Calculated properties

With r2SCAN+rVV10, we obtain for PdSeS (P2_12_12_1) an energy cost of exfoliation per unit area (ΔE_exf) of 26.4 meV Å⁻², an E_exfol/atom of 142 meV/atom, an IE (monolayer) of 5.69 eV and an electron affinity (EA) of a single layer of 4.13 eV.
With DFT-r2SCAN, we obtain for a neutral O vacancy in CuV2O6 (P-1) (site 2i at 0.08 0.87 0.75, O-rich) a formation energy before relaxation of 3.99 eV and a ΔM_tot of -2 μB.
With DFT-HSE06, we obtain for the (11-23) facet of huntite CaMg3(CO3)4 (terminated by O over 2 O and C, from the bulk band edges) an ionisation energy of 7.8 eV.
With RPA+ on HSE06's orbitals, we obtain for migration of the carbon interstitial in monoclinic HfO2 (+4 charge state) (remark: this method missed its lab check) an Em along [0 0 1] of 0.70 eV.